Calculated properties

[PBEsol on r2SCAN+rVV10 geometries] substrate-free HfO₂ film with a thickness of 4 cation layers, cut parallel to the (001) plane of the polar Pca21 crystal, polar c axis, 1 O²⁻ moved from the negative face to the positive face per 1×2 surface supercell of 52 Å² (remark: not checked against measurements; it may have no barrier to the lower form; rough, as the bare film leaves this phase; only metastable): surface charge-pair formation energy E_f with respect to the clean film (per pair, negative when favoured) = 2.117 eV
[r2SCAN on r2SCAN+rVV10 geometries] vacuum-separated ZrO₂ (100) slab containing 6 cation planes and constructed from the antipolar orthorhombic structure (space group Pbca), indexed with a = 10.1 Å, b = 5.3 Å, c = 5.1 Å, 1 × (O → 2 Cl) per 27 Å² surface cell on each side (remark: not checked against measurements; the bare film is only metastable): formation energy of the Cl-substituted slab from the clean slab and HCl with loss of H₂O, per O replaced by 2 Cl (negative if favourable) = -1.446 eV